DFT results

Ta3Co4Rh (Cmmm, No. 65)
functional: SevenNet-0 (machine-learned potential)
remark: doubtful: the cell and its end members may not have kept one structure
energy of mixing ΔE_mix (reference states: Ta3Rh5 and Ta3Co5, both in space group Cmmm): 24.53 meV/atom